Computed values

Within r2SCAN, with faces that a learned potential relaxed and DFT didn't, AlTiO3F (P42/m) is found to have an E$_{f}$ (5 nm NP, from slabs relaxed by MLIP, not DFT) of -3.323 eV atom⁻¹.
Within PBEsol, with faces that a learned potential relaxed and DFT didn't, Ba2YBiO6 (R-3) is found to have an E$_{f}$ (5 nm NP, from slabs relaxed by MLIP, not DFT) of -2.360 eV atom⁻¹.
Within PBEsol, with faces that a learned potential relaxed and DFT didn't, AlHg$_{2}$AgO$_{4}$ (P2/c) is found to have an E$_{f}$ (5 nm NP, from slabs relaxed by MLIP, not DFT) of -0.985 eV atom⁻¹.
Ru$_{4}$Li$_{5}$O$_{12}$ (P2/m) was studied in r2SCAN, with faces that a learned potential relaxed and DFT didn't, where its E$_{f}$ (5 nm NP, from slabs relaxed by MLIP, not DFT) equals -1.454 eV atom⁻¹.